Calculated properties

## the gas-phase ion-pair formation e⁻ + SeOF3 → SeF3⁺ + O⁻ + e⁻
PBE0-D3(BJ)//ωB97X-D3(BJ) results
remark: not checked against measurements
thermochemical threshold energy at 0 K: 10.15 eV

## In-Zn-O in the amorphous phase (In:Zn at. ratio 1:1), O atom (bonded to 1 In and 3 Zn; 1.80 Å from the defect) at interstitial H (charge -1; as a hydroxyl; nearest metals Zn at 2.2 Å, Zn at 2.4 Å, In at 2.6 Å, In at 2.6 Å and In at 2.7 Å)
LAK on r²SCAN geometries results
remark: such values missed their lab check; a learned potential made the glass; metals trap two of the electrons, and in HSE06 such forms are almost never as stable as charge +1; includes a lasting rearrangement of the glass
quadrupole coupling C_Q of ¹⁷O: 3.40 MHz

## the aqueous equilibrium [ScF3(H2O)3] + F⁻ ⇌ [ScF4(H2O)2]⁻ + H2O
ωB97M-V/SMD//B3LYP-D4 with 12 explicit outer waters results
remark: this method missed its lab check; the method's mean absolute error on like measurements is 1.8 log units
log10 of the binding constant at 25 °C: 4.8
standard Gibbs energy of reaction at 25 °C: -27.3 kJ/mol

## gamma-H3NiZr, r2SCAN structure, axes a < c < b
DFT-HSE06 results
product ρλ of resistivity and mean free path (constant mean free path, along a): 11.3 ×10⁻¹⁶ Ω m²
product ρλ of resistivity and mean free path (constant mean free path, along b): 19.8 ×10⁻¹⁶ Ω m²
product ρλ of resistivity and mean free path (constant mean free path, along c): 16.7 ×10⁻¹⁶ Ω m²
product ρλ of resistivity and mean free path (constant mean free path, from the conductivity's mean over directions): 15.1 ×10⁻¹⁶ Ω m²

## adsorbate-free Cu(100) surface, ordered monolayer of the phosphonic acid C8H19O3P (R-PO(OH)2 → RPO3* + H2, R = octyl)
r²SCAN+rVV10 on rev-vdW-DF2 geometries results
remark: this kind of calculation missed its lab check
packing density with the lowest energy per molecule (out of 3.94, 4.51 and 5.26): 3.94 molecules/nm²

## the reaction Ir(Me-amd)* → Ir* + Me-amd* on Al/Ir-terminated IrAl(110), Me-amd: N,N'-dimethylacetamidinate
rev-vdW-DF2 results
remark: this method missed its lab check
activation barrier from the adsorbed reactant: 0.42 eV

## Si(111) whose top-layer Si atoms each carry one Cl, etch step (*Si)3SiCl + Cl(g) → (*Si)2SiCl2 + *Si• (Cl• breaking the Si-Si back bond), 1.15 nm² cell
r²SCAN+rVV10 results
remark: not checked against measurements; without the halogen atom's spin-orbit coupling
adsorption energy before reaction (negative if bound): -0.27 eV
reaction energy (from the separated reactants to the product): -0.42 eV

## SiO2(0001) (α-quartz, 9.7 geminal SiOH/nm²), etch step (*O)2SiF2 + Cl2(g) → (*O)SiClF2 + *OCl (Cl2 breaking the Si-O back bond), 1.44 nm² cell
transition-state theory on HSE06-D3(BJ)//r²SCAN+rVV10 with a CCSD(T) cluster correction results
remark: r2SCAN+rVV10 missed its lab check on barriers; a lower path may exist
log10 of the rate of crossing the barrier in s⁻¹ (from the gas at 1 Torr, per free site, 25 °C): -51.1
log10 of the rate of crossing the barrier in s⁻¹ (from the gas at 1 Torr, per free site, 250 °C): -28.4
log10 of the rate of crossing the barrier in s⁻¹ (from the gas at 1 Torr, per free site, 600 °C): -16.2
log10 of the rate constant of crossing the barrier in s⁻¹ (from the adsorbed state, 25 °C): -46.2
log10 of the rate constant of crossing the barrier in s⁻¹ (from the adsorbed state, 250 °C): -21.6
log10 of the rate constant of crossing the barrier in s⁻¹ (from the adsorbed state, 600 °C): -8.4